DFT results

[one-shot HSE06 on r2SCAN+rVV10 orbitals and geometries] freestanding (111)-oriented Hf₀.₅Zr₀.₅O₂ thin film 6 cation layers thick, cut from the ferroelectric orthorhombic Pca2_1 phase, polarization along the c axis, alternating Hf/Zr layers, bare surfaces (remark: not checked against measurements; the k-mesh can miss a band edge): ionisation energy (polarization's positive face) = 5.65 eV, ionisation energy (polarization's negative face) = 7.95 eV, electron affinity (polarization's positive face) = 2.03 eV, electron affinity (polarization's negative face) = 4.34 eV, computed band gap (counting any surface states) = 3.61 eV
[r2SCAN+rVV10] free-standing ZrO₂ slab (parent phase: monoclinic P21/c, orientation: (-111), cation layers: 8), 4 × (O → 2 F) per face per cell, cell area 44 Å² (remark: the same calculation in HSE06 missed its lab check; the k-mesh can miss a band edge): ionisation energy (from the bulk band edge, mean of both faces) = 9.53 eV
[r2SCAN+rVV10] freestanding (010)-oriented HfO₂ thin film 6 cation layers thick, cut from the ferroelectric orthorhombic Pca2_1 phase, P ∥ c, 2 NH₃(ads) per face, 26 Å² cell (remark: the same calculation in HSE06 missed its lab check; sensitive to the arrangement of H; the k-mesh can miss a band edge): ionisation energy (from the bulk band edge, mean of both faces) = 5.29 eV